Simulation summary

Calculations on S interstitial migration in Ru2Al3 (I4/mmm, tetragonal) (along the fastest axis, parallel to the (001) plane, H2S and H2 partial pressures of 1 bar each, dilute-solution approximation, compound formation neglected) with r2SCAN + harmonic transition-state theory (remark: not checked against measurements) yield a base-10 logarithm of the permeability in atoms per meter per second at 100 °C of -45.8, a base-10 logarithm of the permeability in atoms per meter per second at 400 °C of -16.9 and a base-10 logarithm of the permeability in atoms per meter per second at 800 °C of -3.3.